First-principles data

| Formula | System | Theory | Remark | Result |
|---|---|---|---|---|
| fluorine interstitial impurity at the Σ3 (111)[1-10] symmetric tilt grain boundary of CsCl-type RuAl | solute coverage of one atom per 0.62 nm² | DFT-r2SCAN | not checked against measurements | minimum segregation energy over all sites, referenced to an interstitial site in bulk RuAl (negative = attractive) -2.42 eV |
| InCl<sub>3</sub> on clean amorphous InGaZnO<sub>4</sub> | associative (non-dissociative) adsorption at 0.86 nm⁻² | r2SCAN+rVV10 | one small patch, and a learned potential made the glass | net atoms-in-molecules (Bader) charge on the adsorbate 0.01 e; adsorption-induced change in vacuum level, ΔE<sub>vac</sub> 0.32 eV |